Calculated properties

At the r²SCAN+rVV10 level, a single Ru adatom on W(110) with In in a quarter of its top layer (remark: the added element's arrangement is assumed) shows a ΔE for adatom–surface atom exchange of -0.574 eV.
At the r²SCAN+rVV10 level, a single Cu adatom on Ta(110) with Au in a quarter of its top layer (remark: the added element's arrangement is assumed) shows a ΔE for adatom–surface atom exchange of -0.155 eV.
According to r²SCAN+rVV10, Mo on Ru(0001)-supported pseudomorphic bilayer Cu (one adatom) (remark: a lower site may have been missed; the adatom is metastable, as it's lower once it enters or rearranges the surface; functionals disagree on its spin; the added element's arrangement is assumed) has a ΔE for adatom–surface atom exchange of -0.860 eV.
According to r²SCAN+rVV10, a single W adatom on Cu(100) with In in a quarter of its top layer (remark: the adatom is metastable, as it's lower once it enters or rearranges the surface; functionals disagree on its spin; the added element's arrangement is assumed) has a ΔE for adatom–surface atom exchange of -1.683 eV.
At the r²SCAN+rVV10 level, a single gold atom on the (111) face of aluminum shows a ΔE for adatom–surface atom exchange of 0.197 eV.
At the PBEsol level, a single ruthenium atom on the (100) face of molybdenum (remark: a lower site may have been missed) shows a ΔE for adatom–surface atom exchange of -0.228 eV.
According to RPBE, a single Mo adatom on Co(0001) with Ti in a quarter of its top layer (remark: the added element's arrangement is assumed) has a ΔE for adatom–surface atom exchange of 0.387 eV.